First-principles data

Compound & Case & Method & Remark & Result \\
\hline
OH-terminated amorphous SiO$_{2}$ (4.1 OH nm⁻²) & reaction O-H* + HBpin → O-B(pin)* + H2 (HBpin = pinacolborane), 1.45 nm² supercell, gas pressure 10 Pa & transition-state theory on r2SCAN+rVV10 & not checked against measurements; one patch of a glass that a learned potential made; the slab has a lower form & lg(A/s⁻¹), desorption of the gaseous product, T = 250 °C 12.8; common logarithm of k$_{des}$ in s⁻¹ for the volatile product at 250 °C 13.0 \\
a-Si$_{3}$N$_{4}$ surface bearing 4.3 NH$_{2}$ groups and 4.3 NH groups per nm² & reaction Ru(chd)(CO)3 → Ru(chd)(CO)2* + CO (Ru(chd)(CO)3 = tricarbonyl(1,3-cyclohexadiene)ruthenium) at a full inhibitor layer of acetic acid (bound by AcOH + NH2* → C2H3O2* + NH3; 4.3 per nm²), 1.16 nm² supercell, gas pressure 10 Pa & transition-state theory on r2SCAN+rVV10 & not checked against measurements; its edge-sharing tetrahedra may be unusually reactive; one patch of a glass that a learned potential made; the slab has a lower form; with estimated vibrations & lg(A/s⁻¹), desorption of the gaseous product, T = 250 °C 14.0 \\
amorphous Si$_{2}$N$_{2}$O (1.7 NH$_{2}$/nm², 3.4 OH/nm², 3.4 NH/nm²) & reaction O-H* + GeH4 → O-GeH3* + H2, 1.18 nm² supercell, gas pressure 10 Pa & transition-state theory on r2SCAN+rVV10 & not checked against measurements; its edge-sharing tetrahedra may be unusually reactive; one patch of a glass that a learned potential made; the slab has a lower form & lg(A/s⁻¹), desorption of the gaseous product, T = 250 °C 12.0; common logarithm of k$_{des}$ in s⁻¹ for the volatile product at 250 °C 12.3 \\